Simulation summary

According to harmonic transition-state theory on RPBE//rev-vdW-DF2, the reaction Ru(C6H6)(chd)* → Ru(chd)* + C6H6* on Ru(0001) precovered with 10.1 H per nm² (1.59 nm² cell, chd: 1,3-cyclohexadiene) (remark: the search may have missed a lower arrangement of the layer; the path may rise further; any barrier to entering the layer is left out; only an estimate, as no saddle converged; may be too fast, as any rise to the separated fragments isn't counted) has a log10 of the reactive sticking probability at 300 °C, assuming no blocking by the layer of -19.2.

According to harmonic transition-state theory on rev-vdW-DF2, the reaction Rh(cod)(Cp)* → Rh(cyclo[CH2CH2CHCHCH2CHCHCH])(Cp)* + H* on Rh(111) precovered with 7.6 O per nm² (1.57 nm² cell, cod: 1,5-cyclooctadiene) (remark: this method missed its lab check on clean surfaces' barriers; the layer rearranges into a higher form than its reference, and a lower one may exist; the search may have missed a lower arrangement of the layer; any barrier to entering the layer is left out; may be too fast, as any rise to the separated fragments isn't counted) has a log10 of the reactive sticking probability at 300 °C, assuming no blocking by the layer of 0.0.

At the harmonic transition-state theory on RPBE//rev-vdW-DF2 level, H transfer from adsorbed Mo(N(CH3)2)4 to the surface to form Mo(CH3NCH2)(N(CH3)2)3* + H* on Mo(110) already covered with 9.1 C atoms/nm² (1.75 nm² cell) (remark: the layer has a lower arrangement that the search missed; the surface itself rearranges; counts from the reactant's rearranged layer; may include a further rebuilding of the surface) shows a log10 of the reactive sticking probability at 300 °C, assuming no blocking by the layer of -4.1.

At the harmonic transition-state theory on rev-vdW-DF2 level, the reaction Ir(EtCp)(cod)* → Ir(cyclo[CCH2CH2CHCHCH2CH2CH])(EtCp)* + H* on Ir(111) precovered with 5.0 O per nm² (1.61 nm² cell, cod: 1,5-cyclooctadiene) (remark: this method missed its lab check on clean surfaces' barriers; the barrier may be too high, as the path starts above the reactants' lowest state; any barrier to entering the layer is left out; may be too fast, as any rise to the separated fragments isn't counted) shows a log10 of the reactive sticking probability at 300 °C, assuming no blocking by the layer of -0.1.